DFT results

The recoil ejection of Mo from the surface of clean Mo(110) surface after addition of 1.2 F/nm² (outward normal kick of 8.21 eV, Mo site with 10 Mo-Mo and 1 Mo-F bonds to the surface, 1.48 Å down from the uppermost atom, 0.84 nm² surface cell at 0 K, one trajectory) was studied in r²SCAN molecular dynamics, where its force on Mo at 14.31 fs (positive back toward the surface) equals 3.44 eV/Å, its force on Mo at 26.78 fs (positive back toward the surface) equals 2.76 eV/Å, its force on Mo at 43.57 fs (positive back toward the surface) equals 2.08 eV/Å, its force on Mo at 62.48 fs (positive back toward the surface) equals 2.06 eV/Å, its force on Mo at 82.1 fs (positive back toward the surface) equals 1.82 eV/Å and its force on Mo at 108.25 fs (positive back toward the surface) equals 1.35 eV/Å.